{"formula": "PbSbO2Br", "sg": "I4mm", "case": "neutral missing Br atom (V_Br), 25-atom cell, from the pure elements", "xc": "GGA-PBE", "defect formation enthalpy ΔHf [eV]": 2.41}
{"formula": "ordered Ge0.875Si0.125", "sg": "P3m1", "case": "neutral missing Ge atom (V_Ge) (site 6 of 7), 32-atom cell, Ge-rich", "xc": "PET-MAD-S 1.6 (machine-learned potential)", "defect formation enthalpy ΔHf [eV]": 2.49}